When Bi2PtTe (space group R-3m, no. 166) is calculated with r2SCAN+rVV10, the plasma frequency is 7.89 eV, the rms Fermi velocity is 11.7 ×10⁵ m/s, the resistivity times mean free path is 9.56 ×10⁻¹⁶ Ω m², the lowest plasma frequency is 7.53 eV, the highest plasma frequency is 8.56 eV and the resistivity times mean free path along best axis is 7.92 ×10⁻¹⁶ Ω m².

We ran r2SCAN+rVV10 on Sn4AsTe3 (space group P4/mmm, no. 123) and found that its plasma frequency is 3.95 eV, its rms Fermi velocity is 6.69 ×10⁵ m/s, its resistivity times mean free path is 22.9 ×10⁻¹⁶ Ω m², its lowest plasma frequency is 2.65 eV, its highest plasma frequency is 4.46 eV and its resistivity times mean free path along best axis is 18.1 ×10⁻¹⁶ Ω m².

We ran r2SCAN+rVV10 on ZrPu2Cs3Se6 (space group C2/m, no. 12) and found that its plasma frequency is 0.64 eV, its rms Fermi velocity is 1.04 ×10⁵ m/s, its resistivity times mean free path is 159 ×10⁻¹⁶ Ω m², its lowest plasma frequency is 0.40 eV, its highest plasma frequency is 0.77 eV and its resistivity times mean free path along best axis is 114 ×10⁻¹⁶ Ω m².

We ran r2SCAN meta-GGA on InNd2Ge2 (space group P4/mbm, no. 127) and found that its plasma frequency is 3.45 eV, its rms Fermi velocity is 5.27 ×10⁵ m/s, its resistivity times mean free path is 22.5 ×10⁻¹⁶ Ω m², its lowest plasma frequency is 3.08 eV, its highest plasma frequency is 4.08 eV and its resistivity times mean free path along best axis is 15.5 ×10⁻¹⁶ Ω m².

When PtTi (space group P2_1/m, no. 11) is calculated with r2SCAN meta-GGA, the plasma frequency is 3.86 eV, the rms Fermi velocity is 3.79 ×10⁵ m/s, the resistivity times mean free path is 13.5 ×10⁻¹⁶ Ω m², the lowest plasma frequency is 3.20 eV, the highest plasma frequency is 4.68 eV and the resistivity times mean free path along best axis is 9.43 ×10⁻¹⁶ Ω m².

We ran r2SCAN meta-GGA on MnPd4Au4 (space group I4/mmm) and found that its plasma frequency is 5.97 eV, its rms Fermi velocity is 8.07 ×10⁵ m/s, its resistivity times mean free path is 11.7 ×10⁻¹⁶ Ω m², its lowest plasma frequency is 5.60 eV, its highest plasma frequency is 6.15 eV and its resistivity times mean free path along best axis is 11.2 ×10⁻¹⁶ Ω m².

When ZnNi8Si2 (space group C2/m, no. 12) is calculated with r2SCAN meta-GGA, the plasma frequency is 4.13 eV, the rms Fermi velocity is 3.46 ×10⁵ m/s, the resistivity times mean free path is 10.8 ×10⁻¹⁶ Ω m², the lowest plasma frequency is 3.90 eV, the highest plasma frequency is 4.38 eV and the resistivity times mean free path along best axis is 10.0 ×10⁻¹⁶ Ω m².

We ran r2SCAN meta-GGA on SnGaPt2Sr (space group P2_1/m, no. 11) and found that its plasma frequency is 4.18 eV, its rms Fermi velocity is 5.11 ×10⁵ m/s, its resistivity times mean free path is 15.3 ×10⁻¹⁶ Ω m², its lowest plasma frequency is 3.43 eV, its highest plasma frequency is 4.75 eV and its resistivity times mean free path along best axis is 11.9 ×10⁻¹⁶ Ω m².

We ran r2SCAN meta-GGA on Zn2Sr (space group P6/mmm, no. 191) and found that its plasma frequency is 5.95 eV, its rms Fermi velocity is 7.00 ×10⁵ m/s, its resistivity times mean free path is 10.6 ×10⁻¹⁶ Ω m², its lowest plasma frequency is 5.34 eV, its highest plasma frequency is 6.24 eV and its resistivity times mean free path along best axis is 10.1 ×10⁻¹⁶ Ω m².

When Zr3NbO (space group Pm-3m) is calculated with r2SCAN meta-GGA, the plasma frequency is 4.71 eV, the rms Fermi velocity is 5.35 ×10⁵ m/s and the resistivity times mean free path is 12.3 ×10⁻¹⁶ Ω m².

We ran r2SCAN meta-GGA on Zr2Au3 (space group P4/nmm) and found that its plasma frequency is 3.00 eV, its rms Fermi velocity is 4.00 ×10⁵ m/s, its resistivity times mean free path is 24.3 ×10⁻¹⁶ Ω m², its lowest plasma frequency is 1.63 eV, its highest plasma frequency is 3.49 eV and its resistivity times mean free path along best axis is 17.9 ×10⁻¹⁶ Ω m².

When ScPt2Ga (space group I4/mmm) is calculated with r2SCAN meta-GGA, the plasma frequency is 2.48 eV, the rms Fermi velocity is 4.82 ×10⁵ m/s, the resistivity times mean free path is 42.2 ×10⁻¹⁶ Ω m², the lowest plasma frequency is 2.15 eV, the highest plasma frequency is 3.03 eV and the resistivity times mean free path along best axis is 29.7 ×10⁻¹⁶ Ω m².

When Pt5Ba7 (space group C2/m, no. 12) is calculated with r2SCAN meta-GGA, the plasma frequency is 2.37 eV, the rms Fermi velocity is 4.00 ×10⁵ m/s, the resistivity times mean free path is 36.6 ×10⁻¹⁶ Ω m², the lowest plasma frequency is 2.01 eV, the highest plasma frequency is 2.67 eV and the resistivity times mean free path along best axis is 30.9 ×10⁻¹⁶ Ω m².

We ran r2SCAN meta-GGA on Sn7Pd12Ba2 (space group P-3, no. 147) and found that its plasma frequency is 2.88 eV, its rms Fermi velocity is 3.62 ×10⁵ m/s, its resistivity times mean free path is 23.3 ×10⁻¹⁶ Ω m², its lowest plasma frequency is 2.58 eV, its highest plasma frequency is 3.40 eV and its resistivity times mean free path along best axis is 17.6 ×10⁻¹⁶ Ω m².

When Zr4Se5S (space group C2/m) is calculated with r2SCAN meta-GGA, the plasma frequency is 2.61 eV, the rms Fermi velocity is 4.91 ×10⁵ m/s, the resistivity times mean free path is 37.9 ×10⁻¹⁶ Ω m², the lowest plasma frequency is 0.94 eV, the highest plasma frequency is 3.77 eV and the resistivity times mean free path along best axis is 19.3 ×10⁻¹⁶ Ω m².

We ran r2SCAN meta-GGA on Y3Ru (space group Pnma) and found that its plasma frequency is 1.82 eV, its rms Fermi velocity is 2.34 ×10⁵ m/s, its resistivity times mean free path is 36.8 ×10⁻¹⁶ Ω m², its lowest plasma frequency is 1.68 eV, its highest plasma frequency is 1.94 eV and its resistivity times mean free path along best axis is 32.7 ×10⁻¹⁶ Ω m².